Calculated properties

Within HSE, Ga substituting for Pt (site 1 of 2) in D024 TiPt3 (P63/mmc) (1 in 24) is found to have a substitution energy of 0.67 eV.
Within r²SCAN, Mg2Co3O8 (magnesium cobalt oxide) (C2/m) is found to have a mean distance from Mg to its 6 nearest neighbours of 2.100 Å.
Within r2SCAN+D3(BJ)+SOC, the Mo-Ir-Al compound MoIr5Al4 (P4/mmm) is found to have a density of states within about 0.2 eV of the Fermi level of 0.276 states/eV per atom.
Within HSE, Y4PtCu3 (Pmm2) is found to have a volume of 22.1 Å³ per atom.
Within HSE06+D3(BJ), Sn3HfS6Se2 (Pm) is found to have a theoretical widest gap near the Fermi level of 0.503 eV and a theoretical gap between filled and empty levels of 0.503 eV.
YCuHf2N4 (yttrium copper hafnium nitride) (Cmcm) was studied in GGA-PBEsol, where its volume equals 11.8 Å³ per atom.
Within GGA-PBEsol, the (110) face of Sc2CoAs (scandium cobalt arsenide) (Amm2) (7.8 Å thin film) is found to have a surface energy of 1.31 J/m².
A (110) film of MnNi2Al3 (about 8 Å thick, with Zn for the outermost Al) was studied in LDA, where its work function equals 4.85 eV.
The (100) face of Rb2KTcO4 (rubidium potassium technetium oxide) (I-4) (12.7 Å thin film) was studied in HSE, where its theoretical band gap equals 1.78 eV.
Within MACE-MPA-0 (machine-learned potential), zeta-Ti4N3 (11-20) (4.5 Å thin film) is found to have a surface energy of 2.44 J/m².
Within SOGGA11, Se substituting for Sb in Ga4NP2Sb (Pmm2) (1 in 4) is found to have a density of states within about 0.4 eV of the Fermi level of 0.163 states/eV per atom.
Within LDA, a neutral S vacancy (site 2 of 2) in Hf3S4Te2 (P-3m1) (36-atom cell) is found to have a density of states within about 0.4 eV of the Fermi level of 0.353 states/eV per atom.
Neutral interstitial O in SnGeSe2 (P2_1/c) (32 atoms per supercell) was studied in vdW-DF2, where its theoretical widest gap near the Fermi level equals 0.977 eV and its theoretical gap between filled and empty levels equals 0.977 eV.
Within r²SCAN, the (11-20) face of CoMoP2 (cobalt molybdenum phosphide) (P6_3/mmc) (8.2 Å thin film) is found to have a work function of 4.76 eV.
Sn2KSe2S2 (P1) was studied in TASK, where its theoretical band gap equals 2.45 eV.
Rb substituting for Ba in BaLa2O4 (Fd-3m) (1 in 4) was studied in r2SCAN+rVV10 (remark: doubtful: the moment doesn't fit the electron count, so bands are partly filled on this k-mesh), where its net spin moment of the cell equals 0.830 μB and its largest spin moment on one atom equals 0.105 μB.